First-principles data

trigonal ZrTe2 (P-3m1) / PBE+D3(BJ) / density of states within about 0.2 eV of the Fermi level 0.339 states/eV per atom / mean Fermi velocity 5.353 10⁵ m/s
tetragonal Hf3Ge2 (P4/mbm), (100)-oriented surface, 10.8 Å slab / PBEsol / density of states within about 0.2 eV of the Fermi level 0.892 states/eV per atom
monoclinic ordered Zr0.5Ti0.5Se2 (P2/m), 2D sheet, layer count 1 / LDA (remark: doubtful) / density of states within about 0.2 eV of the Fermi level 0.171 states/eV per atom
WSi2, (001) film, about 12 Å thick, with As for the outermost Si / RPBE / density of states within about 0.2 eV of the Fermi level 0.684 states/eV per atom
α-TiCl3 (R-3) / rev-vdW-DF2 / density of states within about 0.2 eV of the Fermi level 0.680 states/eV per atom / spin polarisation near the Fermi level 99.88 % / largest spin moment on one atom 0.834 μB
1T-NiTe2 (P-3m1), (10-10)-oriented surface, 6.7 Å slab / PBE (remark: doubtful) / density of states within about 0.2 eV of the Fermi level 0.519 states/eV per atom
monoclinic MnFe2Co2 (C2/m), (001)-oriented surface, 13.3 Å slab / PBEsol / density of states within about 0.2 eV of the Fermi level 1.076 states/eV per atom / spin polarisation near the Fermi level 7.09 % / largest spin moment on one atom 2.657 μB
monoclinic FeTi2S4 (C2/m), (001)-oriented surface, 10.1 Å slab / PBEsol / density of states within about 0.2 eV of the Fermi level 0.529 states/eV per atom